First-principles data

## Cr₃Nb₆O₁₁ (P-3m1)
r2SCAN+U results
theoretical electronic band gap: 0.00 eV

## Ce2TeS2 (P-3m1)
hybrid DFT (HSE06) results
theoretical electronic band gap: 2.20 eV

## Ti₅S₈ (Cm)
hybrid DFT (HSE06) results
theoretical electronic band gap: 0.00 eV

## C₁₅H₁₀ClFO₂S (P-1)
hybrid DFT (HSE06) results
theoretical electronic band gap: 3.36 eV

## ZnSiAsP (Cc)
hybrid DFT (HSE06) results
theoretical electronic band gap: 1.81 eV

## K2InSb (Pbcm)
hybrid DFT (HSE06) results
theoretical electronic band gap: 0.18 eV

## BiGeSbO₆ (P312)
hybrid DFT (HSE06) results
theoretical electronic band gap: 3.74 eV

## KAsH (C2/m)
hybrid DFT (HSE06) results
theoretical electronic band gap: 0.85 eV

## K₄BaV₆O₁₈ (R3c)
hybrid DFT (HSE06) results
theoretical electronic band gap: 4.63 eV

## SrLaAgTe₃ (C2/m)
hybrid DFT (HSE06) results
theoretical electronic band gap: 1.24 eV

## KSnS₄ (P2₁/c)
hybrid DFT (HSE06) results
theoretical electronic band gap: 2.31 eV
measured: band gap 2.16 eV (monoclinic)

## Cs₂VAs₂ (Ibam)
r2SCAN+rVV10 results
theoretical electronic band gap: 0.16 eV

## LiNb3Cl8 (Cmce)
hybrid DFT (HSE06) results
theoretical electronic band gap: 1.36 eV

## SrMoF₅ (C2/c)
hybrid DFT (HSE06) results
theoretical electronic band gap: 3.88 eV

## ZnFeF₅ (P-1)
hybrid DFT (HSE06) results
theoretical electronic band gap: 4.60 eV

## SrCoNiAs2 (I-4m2)
DFT (r2SCAN) results
theoretical electronic band gap: 0.00 eV

## BaPt(SO₄)₂ (C2/m)
hybrid DFT (HSE06) results
theoretical electronic band gap: 3.80 eV

## Be₂MnI₈ (C2/m)
hybrid DFT (HSE06) results
theoretical electronic band gap: 0.00 eV

## Cs₂Pa₃PuO₁₂ (R-3m)
hybrid DFT (HSE06) results
theoretical electronic band gap: 2.84 eV

## V₂Pd₈Ga (C2/m)
DFT (r2SCAN) results
theoretical electronic band gap: 0.00 eV

## HfCo₄Pd (F-43m)
hybrid DFT (HSE06) results
theoretical electronic band gap: 0.00 eV

## RaZn₂O₃ (I4/mmm)
hybrid DFT (HSE06) results
theoretical electronic band gap: 2.63 eV

## GaSiAsTe (P3m1)
hybrid DFT (HSE06) results
theoretical electronic band gap: 0.83 eV

## Tl₂RuOF₅ (I4mm)
hybrid DFT (HSE06) results
theoretical electronic band gap: 2.61 eV